{"formula": "hexagonal IrTiGe", "sg": "#189", "xc": "MACE-MPA-0 (machine-learned potential)", "volume [Å³ per atom]": 15}
{"formula": "CaSF6", "sg": "C2/m", "xc": "r²SCAN", "remark": "doubtful: two programs disagree under PBEsol", "lattice constant a [Å]": 9.329, "lattice constant c [Å]": 5.458}
{"formula": "orthorhombic Sn3Pt2IrRu3Ti3", "sg": "#44", "case": "+2.25% uniaxial strain along [100]", "xc": "HSEsol", "computed band gap [eV]": 0.0}
{"formula": "NiPtF6", "sg": "P312", "xc": "PET-OMat-S (machine-learned potential)", "shear modulus (Hill average) [GPa]": 32.62, "Young's modulus (Hill average) [GPa]": 84.45, "elastic constant C11 [GPa]": 97.56, "elastic constant C12 [GPa]": 44.47, "elastic constant C13 [GPa]": 56.01, "elastic constant C33 [GPa]": 113.3}
{"formula": "orthorhombic ZnMgS2", "sg": "#26", "case": "-3.6% uniaxial strain along [010]", "xc": "r²SCAN", "volume [Å³ per atom]": 21}
{"formula": "monoclinic PdRhZr4P2", "sg": "#6", "xc": "optB88-vdW", "remark": "doubtful: it includes the strain energy of another functional's geometry", "energy of formation [eV per atom]": -1.0}
{"formula": "rhombohedral Pt3Te2", "sg": "#155", "case": "+1.5% biaxial strain in the (11-20) plane, other dimensions held", "xc": "PET-OMat-S (machine-learned potential)", "energy relative to the unstrained cell [meV/atom]": 6.958, "mean in-plane stress, positive in tension [GPa]": 3.241}
{"formula": "monoclinic Sn3TaS6Se2", "sg": "#6", "xc": "rev-vdW-DF2", "remark": "doubtful: the average over energy may be far from the value at the Fermi level itself, and can even change the other way", "density of states within about 0.4 eV of the Fermi level [states/eV per atom]": 0.184}